Simulation summary

At the DFT-r2SCAN level, TiAl2 [Cmmm] (+0.75% biaxial strain in the (100) plane) shows a D(E) averaged from about 0.2 eV below to about 0.2 eV above E_F of 0.400 states/eV per atom, an elastic strain energy of 1.304 meV atom⁻¹ and an average in-plane stress (tensile positive) of 1.746 GPa.
At the DFT-r2SCAN level, Lu₈O₈H₇F [R3m] (at 15 GPa) shows a hole effective mass (harmonic mean over directions) of 1.267 m₀.
According to DFT-r2SCAN, CoAgInBi [Pmn2₁] (-1.5% uniaxial strain along [100]) has a length of lattice vector a of 3.268 angstrom, a lattice parameter b of 7.164 angstrom, a unit-cell edge length c of 6.986 angstrom, a density of 9.963 g/cm^3, an average distance from each atom to its closest neighbor of 2.662 angstrom and a minimum distance from In to its nearest neighbors of 2.631 angstrom.
At the DFT-r2SCAN level, SrMnIn₃ [Pm3̄m] (-1% uniaxial strain along [001]) shows a highest spin magnetic moment among all atomic sites of 3.147 μB, an elastic strain energy of 1.146 meV atom⁻¹ and a σ (uniaxial, tension positive) of -1.325 GPa.
At the DFT-PBEsol level, ordered Cu₂Si₀.₅Ge₀.₅Te₃ [Cm] (-0.8% biaxial strain in the (100) plane) shows a D(E) averaged from about 0.4 eV below to about 0.4 eV above E_F of 0.223 states/eV per atom, an elastic strain energy of 1.138 meV atom⁻¹ and an average in-plane stress (tensile positive) of -0.924 GPa.
According to DFT (LDA), PbAsSe [Pnna] has a D(E) averaged from about 0.4 eV below to about 0.4 eV above E_F of 0.413 states/eV per atom.
At the HSEsol level, TaCoPd₆ [P6̄m2] (on the lattice of TaNbPd6) shows a highest spin magnetic moment among all atomic sites of 2.460 μB.
According to DFT-r2SCAN, V₃Pt₄ [I4/mmm] has a D(E) averaged from about 0.2 eV below to about 0.2 eV above E_F of 0.880 states/eV per atom.
According to rSCAN, Na₂CdBr₄ [Cmmm] has a median energy of optical excitations of 8.785 eV.
At the DFT-PBEsol level, HfRh3B [Pm-3m] (on the lattice of LaRh3B) shows an incompressibility of 146 GPa.
At the HISS level, S [I4/mmm] shows a computed E_gap of 0.00 eV. Experiment gives S (Fddd) a band gap of 2.5 eV.
At the DFT-r2SCAN level, NaHoO₂ [C2/m] (P2/m order with 50% unlike pairs) shows a highest spin magnetic moment among all atomic sites of 3.934 μB and a relative energy E_rel (reference: R3̄m ordering) of 0.000 meV atom⁻¹.
According to DFT-r2SCAN, In₂Ga₂N₃As [P3m1] has a mean atomic volume of 16.1 Å³ per atom.
At the DFT-PBEsol level, Ba₂FeNbO₆ [P4/mmm] (started as Cm) shows a mean atomic volume of 13.0 Å³ per atom.
At the MACE-MPA-0 (machine-learned potential) level, Mn2Ni5Si [Pbam] shows an incompressibility of 181 GPa.
At the TPSSh level, CuCNO [P6₃mc] shows a computed E_g^dir of 2.552 eV and a median energy of optical excitations of 8.098 eV.